Computed values

formula & symmetry & case & theory & remark & result \\
\hline
HfZrO4 & Pc & Mg on Hf's site next to a vacancy of O, polar orthorhombic phase, Hf and Zr in alternate (001) planes, charge -2, on the O site with 2 Hf at 2.13 to 2.25 Å and 2 Zr at 2.13 to 2.26 Å, atom: Hf with 6 O at 2.06 to 2.21 Å, 2.1 Å from the defect & r²SCAN ΔSCF & such values missed their lab check, which had only other elements; the frozen core may make Hf's shifts 10 to 20% too large & Hf 4f BE shift vs. pristine crystal -1.21 eV; initial-state contribution to the Hf 4f core-level shift relative to the perfect crystal -0.75 eV; final-state contribution to the Hf 4f core-level shift relative to the perfect crystal -0.46 eV \\
indium(III) phosphide (InP) & - & P-site H, charge-neutral defect, H relaxed from the lattice site to an interstitial-like position next to a vacancy & r²SCAN + T-matrix and Boltzmann transport & this method missed its lab check & defect concentration at which κ_latt(300 K) is 10% below its defect-free value 9.8e+17 cm^-3; defect concentration at which κ_latt(300 K) is 50% below its defect-free value 1.8e+19 cm^-3 \\
tetragonal tungsten silicide (WSi2) & I4/mmm, no. 139 & hydrogen atoms inserted at random interstitial positions, 5.8 defects per 100 lattice sites & PBEsol & - & typical spacing from one hydrogen atom to the closest other hydrogen atom 3.46 Å; typical d_NN(H→W) 1.86 Å; typical d_NN(H→Si) 1.80 Å; typical spacing from one tungsten atom to the closest other tungsten atom 3.21 Å; typical d_NN(W→Si) 2.56 Å; typical spacing from one silicon atom to the closest other silicon atom 2.58 Å \\
fragmentation Ta(CH3)(NH3)Cl2(a) → Ta(NH3)Cl2(a) + CH3(a) on (10-11)-oriented ε-TaN with nitrogen termination & - & - & harmonic transition-state theory on r²SCAN+rVV10//rev-vdW-DF2 & the same calculation in rev-vdW-DF2 missed its lab check on barriers & log10 of the forward rate coefficient in s⁻¹ at 200 °C 9.3; log10 of the forward rate coefficient in s⁻¹ at 300 °C 10.1; log10 of the forward rate coefficient in s⁻¹ at 400 °C 10.7; log10 of the backward rate constant in site⁻¹ s⁻¹ at 300 °C and unit coverages 4.8 \\
polar orthorhombic (Pca21) Hf0.5Zr0.5O2 with Er on 18.8% of the cation sites and compensating vacancies on 4.69% of the O sites & - & cell and ions relaxed to zero stress, single Hf13Zr13Er6O61 SQS cell, single-domain state, 1 along the long axis, 3 along P measured from the fluorite phase & r²SCAN+rVV10 & not checked against measurements; the polar phase is strongly distorted; a more distorted form of the stress-free polar phase is lower & elastic constant C44 71 GPa; elastic constant C55 65 GPa; elastic constant C66 88 GPa \\
germanium (Ge) & - & substitutional Bi adjacent to a monovacancy, overall spin moment 2 μB when the defect charge is -1, 1 μB when it is -2 & DD-r²SCAN & the spin is unsure; depends on the cell's size; such values missed their lab check & emission FWHM at 0 K for electron capture in charge state -1 0.06 eV; luminescence band width at 0 K for capture of a hole by the defect with charge -2 0.04 eV \\
TiO2:Hf (rutile, 1 Hf_Ti in 8 f.u.) & - & (110)-oriented film under +2% epitaxial strain, C2/m symmetry, axes of the ideal rutile cell, a ≤ b & r²SCAN+rVV10 & not checked against measurements; functionals disagree on whether it's polar; for one orientation of the dopants; its symmetry isn't settled; undoped rutile TiO2 comes out much too soft; includes local shifts around the defects & ionic polarization P_ion (nominal charges) 0.0 μC/cm² \\
unsupported (111) nanosheet comprising 8 cationic layers of c-HfO2 (Fm-3m) & - & bare slab, symmetry preserved & r²SCAN+rVV10 & not checked against measurements; keeps its phase only while its symmetry is held; the k-mesh can miss a band edge & electron affinity from the bulk CBM, averaged over both surfaces 2.91 eV \\
Si2N2O & Cmc21 & Sn on Si's site, net spin 1 μB at charge -1 and 0 μB at charge -2 & r2SCAN & one charge is never the lowest (negative U); such energies were too low in their lab check & vertical photoionisation energy for electron release from charge state -2 3.77 eV; vertical emission energy for radiative hole capture at charge state -2 1.86 eV; vertical optical transition energy for hole ionization at q = -1 5.62 eV \\
the gas-phase dissociative ionization e⁻ + MoO2F2 → MoO2F⁺ + F + 2 e⁻ & - & - & PBE0-D3(BJ)//ωB97X-D3(BJ) & not checked against measurements & thermochemical threshold at 0 K 15.14 eV \\
cubic Zr3Al & Pm-3m, no. 221 & O interstitial & RPBE + defect scattering theory & not checked against measurements & dρ_0/dc (c → 0) 28.7 μΩ cm per at.% \\
amorphous AlF3 & - & top Al atom (originally bonded to 5 F) carrying 3 HCOO (the surface has 3 F fewer), 1.39 nm² cell & r²SCAN+rVV10 & one site of one small amorphous model & Bader net atomic charge (NAC) of Al 2.62 e; sum of the Bader charges of the ligands -2.55 e; outward displacement Δz of the aluminum atom -0.09 Å; smallest bond length linking the aluminum atom to the surface 1.78 Å; residual coordination number of the Al atom to the surface 2 \\
cubic cobalt monoaluminide (CoAl) & Pm-3m, no. 221 & freestanding 1.2 nm thick membrane with (110) surface orientation, made, 6 layers of atoms, upper face decorated with ordered hydrogen adatoms (8.9 nm⁻²), J ∥ [1-10], T = 300 K & r²SCAN on rescaled PBEsol geometries & not checked against measurements & G_ball/W 6.37 G₀/nm; area-normalized ballistic conductance 0.412 ×10¹⁵ S/m²; ballistic conductance per area normalized to the bulk value 1.09; ratio of electrical conductivity to that of the bulk for a common constant relaxation time 0.795; ballistic conductance normalized to the clean-film value in the same crystallographic direction 0.971 \\
W(110) (clean surface) & - & reaction C6H9* + H2O → hexyne + OH* at a full inhibitor layer of 3-hexyne (bound by hexyne → C6H9* + ½ H2; 3.4 per nm²), lateral cell area 1.48 nm², under 10 Pa of gas & transition-state theory on optB88-vdW//r²SCAN+rVV10 & r2SCAN+rVV10 missed its lab check on layers' densities and losses & activation energy of the reaction from the adsorbed state, from the local Arrhenius slope at 250 °C 0.08 eV; common logarithm of the forward reaction rate coefficient (per second, from the adsorbed state) at 250 °C 11.6; decadic logarithm of the reverse reaction rate constant, k in s⁻¹, at 250 °C 4.0; Arrhenius activation energy for desorption of the gaseous product at 250 °C 2.98 eV; log10 of the desorption rate constant of the gaseous product in s⁻¹ at 250 °C -8.3; log10 of the probability of reaction per gas-surface collision at 250 °C -15.8 \\
clean NiAl(110) slab & - & Hf atom (bonded to 3 N and 5 C) of intact adsorbed HfCp(NMe2)3, at a coverage of 1.08/nm² & r²SCAN on r²SCAN+rVV10 geometries & the hole is probably overscreened in this small cell; a charge-transfer final state, so the main line may lie higher & QTAIM charge of Hf in the presence of the core hole, including the hole's charge 2.10 e; ΔN_Bader of the adsorbate (core-hole state minus ground state, overestimates charge transfer) 0.73 \\
gaseous Ir(EtCp)(C2H4)2 & - & name: (ethylcyclopentadienyl)bis(ethylene)iridium & ωB97X-D3(BJ) & - & shortest center-to-ligand Ir-C distance 2.100 Å; longest Ir–C distance from the central atom to a ligand 2.285 Å; C2H4-Ir-C2H4 angle 95 degrees; smallest C2H4-Ir-EtCp angle 132 degrees; largest C2H4-Ir-EtCp angle 133 degrees \\